Simulation summary

formula & space group & functional & result \\
\hline
Ni2Pt & C2/m & DFT (r2SCAN) & 3d-projected electron count per Ni site in the occupied bands 8.8; mean energy of the filled nickel 3d states measured from the Fermi level -2.19 eV; 5d-projected electron count per Pt site in the occupied bands 9.0; mean energy of the filled platinum 5d states measured from the Fermi level -3.87 eV \\
Hg3OCl4 & P213 & DFT (r2SCAN) & 5d-projected electron count per Hg site in the occupied bands 9.8; mean energy of the filled mercury 5d states measured from the valence band edge -5.08 eV; 2p-projected electron count per O site in the occupied bands 5.1; mean energy of the filled oxygen 2p states measured from the valence band edge -2.51 eV; 3p-projected electron count per Cl site in the occupied bands 5.6; mean energy of the filled chlorine 3p states measured from the valence band edge -1.46 eV \\
Nb2GaB & P63/mmc & DFT (r2SCAN) & 2p-projected electron count per B site in the occupied bands 2.4; mean energy of the filled boron 2p states measured from the Fermi level -2.88 eV \\
Tl2PuBr6 & P-31m & r2SCAN+rVV10 & 4p-projected electron count per Br site in the occupied bands 5.2; mean energy of the filled bromine 4p states measured from the valence band edge -1.91 eV \\
Sr4Pd2Pt & R-3m & DFT (r2SCAN) & 4d-projected electron count per Pd site in the occupied bands 9.7; mean energy of the filled palladium 4d states measured from the Fermi level -2.62 eV; 5d-projected electron count per Pt site in the occupied bands 9.5; mean energy of the filled platinum 5d states measured from the Fermi level -2.67 eV \\
BaMg3Ag & P63/mmc & DFT (r2SCAN) & 5p-projected electron count per Ba site in the occupied bands 6.0; mean energy of the filled barium 5p states measured from the Fermi level -13.87 eV; 4d-projected electron count per Ag site in the occupied bands 9.9; mean energy of the filled silver 4d states measured from the Fermi level -5.29 eV \\
LuPtSi & Pnma & DFT (r2SCAN) & 5d-projected electron count per Lu site in the occupied bands 2.2; mean energy of the filled lutetium 5d states measured from the Fermi level -3.33 eV; 4f-projected electron count per Lu site in the occupied bands 14; mean energy of the filled lutetium 4f states measured from the Fermi level -4.86 eV; 5d-projected electron count per Pt site in the occupied bands 8.9; mean energy of the filled platinum 5d states measured from the Fermi level -4.23 eV \\
LiAgMgBr4 & Imma & r2SCAN+rVV10 & 4d-projected electron count per Ag site in the occupied bands 9.9; mean energy of the filled silver 4d states measured from the valence band edge -1.81 eV; 4p-projected electron count per Br site in the occupied bands 5.7; mean energy of the filled bromine 4p states measured from the valence band edge -2.17 eV \\
Na2HfSnS4 & P2/m & DFT (r2SCAN) & 5d-projected electron count per Hf site in the occupied bands 2.6; 5s-projected electron count per Sn site in the occupied bands 1.9; mean energy of the filled tin 5s states measured from the valence band edge -5.72 eV; 5p-projected electron count per Sn site in the occupied bands 1.6; 3p-projected electron count per S site in the occupied bands 4.8; mean energy of the filled sulfur 3p states measured from the valence band edge -3.85 eV \\
ScCoB4 & Pbam & DFT (r2SCAN) & 3d-projected electron count per Sc site in the occupied bands 1.8; mean energy of the filled scandium 3d states measured from the Fermi level -3.78 eV; 3d-projected electron count per Co site in the occupied bands 7.7; mean energy of the filled cobalt 3d states measured from the Fermi level -2.61 eV; 2p-projected electron count per B site in the occupied bands 2.6; mean energy of the filled boron 2p states measured from the Fermi level -5.14 eV \\
C10H4I2O3 & P-1 & r2SCAN+rVV10 & 5p-projected electron count per I site in the occupied bands 4.8; mean energy of the filled iodine 5p states measured from the valence band edge -1.55 eV \\
MgFePt6 & P4/mmm & DFT (r2SCAN) & 3d-projected electron count per Fe site in the occupied bands 6.4; mean energy of the filled iron 3d states measured from the Fermi level -4.16 eV; 5d-projected electron count per Pt site in the occupied bands 9.0; mean energy of the filled platinum 5d states measured from the Fermi level -3.51 eV \\
Pd5HgP & P4/mmm & DFT (r2SCAN) & 4d-projected electron count per Pd site in the occupied bands 9.3; mean energy of the filled palladium 4d states measured from the Fermi level -2.71 eV; 5d-projected electron count per Hg site in the occupied bands 9.9; mean energy of the filled mercury 5d states measured from the Fermi level -7.25 eV; 3p-projected electron count per P site in the occupied bands 3.4; mean energy of the filled phosphorus 3p states measured from the Fermi level -5.26 eV \\
Fe2Ni4Al27 & P1 & DFT (r2SCAN) & 3d-projected electron count per Fe site in the occupied bands 7.3; mean energy of the filled iron 3d states measured from the Fermi level -1.75 eV; 3d-projected electron count per Ni site in the occupied bands 8.9; mean energy of the filled nickel 3d states measured from the Fermi level -3.07 eV; 3p-projected electron count per Al site in the occupied bands 2.1; mean energy of the filled aluminum 3p states measured from the Fermi level -4.30 eV \\
BaPd4BiAs2 & P4/mmm & DFT (r2SCAN) & 6p-projected electron count per Bi site in the occupied bands 3.1; mean energy of the filled bismuth 6p states measured from the Fermi level -3.79 eV; 4s-projected electron count per As site in the occupied bands 1.7; mean energy of the filled arsenic 4s states measured from the Fermi level -11.32 eV; 4p-projected electron count per As site in the occupied bands 3.9; mean energy of the filled arsenic 4p states measured from the Fermi level -3.35 eV \\
BaAlSi5O2N7 & P1 & DFT (r2SCAN) & 5p-projected electron count per Ba site in the occupied bands 6.0; mean energy of the filled barium 5p states measured from the valence band edge -12.06 eV; 3p-projected electron count per Al site in the occupied bands 0.8; mean energy of the filled aluminum 3p states measured from the valence band edge -4.13 eV; 3p-projected electron count per Si site in the occupied bands 1.1; mean energy of the filled silicon 3p states measured from the valence band edge -5.06 eV \\
alpha-NiMoO4 & - & r2SCAN+U & 3d-projected electron count per Ni site in the occupied bands 8.1; mean energy of the filled nickel 3d states measured from the valence band edge -2.44 eV; 4d-projected electron count per Mo site in the occupied bands 3.3; mean energy of the filled molybdenum 4d states measured from the valence band edge -4.42 eV; 2p-projected electron count per O site in the occupied bands 4.9; mean energy of the filled oxygen 2p states measured from the valence band edge -2.92 eV \\
BaNb(BO3)2 & R-3 & DFT (r2SCAN) & 5p-projected electron count per Ba site in the occupied bands 5.9; mean energy of the filled barium 5p states measured from the valence band edge -14.21 eV; 4d-projected electron count per Nb site in the occupied bands 2.8; mean energy of the filled niobium 4d states measured from the valence band edge -5.60 eV; 2p-projected electron count per B site in the occupied bands 1.0; mean energy of the filled boron 2p states measured from the valence band edge -7.93 eV \\
ScZrCS & P-3m1 & DFT (r2SCAN) & 3d-projected electron count per Sc site in the occupied bands 1.7; mean energy of the filled scandium 3d states measured from the Fermi level -3.22 eV; 4d-projected electron count per Zr site in the occupied bands 2.9; 2p-projected electron count per C site in the occupied bands 3.4; mean energy of the filled carbon 2p states measured from the Fermi level -2.81 eV; 3p-projected electron count per S site in the occupied bands 4.7 \\
C16H12ClFO3S & P-1 & r2SCAN+rVV10 & 2p-projected electron count per C site in the occupied bands 2.7; mean energy of the filled carbon 2p states measured from the valence band edge -4.82 eV; 1s-projected electron count per H site in the occupied bands 0.7; mean energy of the filled hydrogen 1s states measured from the valence band edge -5.34 eV; 2p-projected electron count per O site in the occupied bands 4.5; mean energy of the filled oxygen 2p states measured from the valence band edge -4.06 eV \\
Pb2VOF6 & C2/c & r2SCAN+U & 2p-projected electron count per O site in the occupied bands 4.6; mean energy of the filled oxygen 2p states measured from the valence band edge -3.45 eV; 2p-projected electron count per F site in the occupied bands 5.6; mean energy of the filled fluorine 2p states measured from the valence band edge -4.35 eV \\
HfNbZn4 & F-43m & DFT (r2SCAN) & 5d-projected electron count per Hf site in the occupied bands 3.6; mean energy of the filled hafnium 5d states measured from the Fermi level -1.87 eV; 4d-projected electron count per Nb site in the occupied bands 4.8; mean energy of the filled niobium 4d states measured from the Fermi level -1.62 eV; 3d-projected electron count per Zn site in the occupied bands 9.9; mean energy of the filled zinc 3d states measured from the Fermi level -7.46 eV \\
Sr2LaCoMnO7 & Cm & r2SCAN+U & 3d-projected electron count per Mn site in the occupied bands 4.8; mean energy of the filled manganese 3d states measured from the Fermi level -4.43 eV; 2p-projected electron count per O site in the occupied bands 5.0; mean energy of the filled oxygen 2p states measured from the Fermi level -2.87 eV \\
Cd2BeO3 & Cmc21 & DFT (r2SCAN) & 4d-projected electron count per Cd site in the occupied bands 9.9; mean energy of the filled cadmium 4d states measured from the valence band edge -6.71 eV; 2p-projected electron count per O site in the occupied bands 5.2; mean energy of the filled oxygen 2p states measured from the valence band edge -2.20 eV \\
YPt2In & P63/mmc & DFT (r2SCAN) & 5p-projected electron count per In site in the occupied bands 2.1; mean energy of the filled indium 5p states measured from the Fermi level -3.49 eV \\
MgCoGa3 & Pnma & DFT (r2SCAN) & 3d-projected electron count per Co site in the occupied bands 8.1; mean energy of the filled cobalt 3d states measured from the Fermi level -1.56 eV; 4s-projected electron count per Ga site in the occupied bands 1.2; mean energy of the filled gallium 4s states measured from the Fermi level -6.44 eV; 4p-projected electron count per Ga site in the occupied bands 2.4; mean energy of the filled gallium 4p states measured from the Fermi level -3.75 eV \\
MnCoP6 & C2/m & DFT (r2SCAN) & 3d-projected electron count per Mn site in the occupied bands 5.8; mean energy of the filled manganese 3d states measured from the Fermi level -2.76 eV; 3d-projected electron count per Co site in the occupied bands 7.9; mean energy of the filled cobalt 3d states measured from the Fermi level -2.53 eV; 3p-projected electron count per P site in the occupied bands 3.4; mean energy of the filled phosphorus 3p states measured from the Fermi level -4.41 eV \\
TaW8Mo3 & C2/m & DFT (r2SCAN) & 5d-projected electron count per Ta site in the occupied bands 4.0; mean energy of the filled tantalum 5d states measured from the Fermi level -2.77 eV; 5d-projected electron count per W site in the occupied bands 4.9; mean energy of the filled tungsten 5d states measured from the Fermi level -3.03 eV; 4d-projected electron count per Mo site in the occupied bands 5.2; mean energy of the filled molybdenum 4d states measured from the Fermi level -3.05 eV \\
Nb2Mn4Ga3C3 & C2/c & DFT (r2SCAN) & 4d-projected electron count per Nb site in the occupied bands 4.2; mean energy of the filled niobium 4d states measured from the Fermi level -3.43 eV; 3d-projected electron count per Mn site in the occupied bands 5.6; mean energy of the filled manganese 3d states measured from the Fermi level -2.97 eV; 4s-projected electron count per Ga site in the occupied bands 1.1; mean energy of the filled gallium 4s states measured from the Fermi level -7.13 eV \\
Ru4Rh2Pt3 & C2/m & DFT (r2SCAN) & 4d-projected electron count per Ru site in the occupied bands 7.1; mean energy of the filled ruthenium 4d states measured from the Fermi level -3.17 eV; 4d-projected electron count per Rh site in the occupied bands 8.1; mean energy of the filled rhodium 4d states measured from the Fermi level -3.19 eV; 5d-projected electron count per Pt site in the occupied bands 8.8; mean energy of the filled platinum 5d states measured from the Fermi level -4.00 eV \\
Sr2Mg3Ga & R-3m & DFT (r2SCAN) & 4s-projected electron count per Ga site in the occupied bands 1.8; mean energy of the filled gallium 4s states measured from the Fermi level -5.73 eV; 4p-projected electron count per Ga site in the occupied bands 3.4; mean energy of the filled gallium 4p states measured from the Fermi level -1.64 eV \\
K3CoH6 & Pnma & DFT (r2SCAN) & 3p-projected electron count per K site in the occupied bands 6.0; mean energy of the filled potassium 3p states measured from the valence band edge -13.80 eV; 3d-projected electron count per Co site in the occupied bands 7.9; mean energy of the filled cobalt 3d states measured from the valence band edge -0.57 eV; 1s-projected electron count per H site in the occupied bands 1.4; mean energy of the filled hydrogen 1s states measured from the valence band edge -2.42 eV \\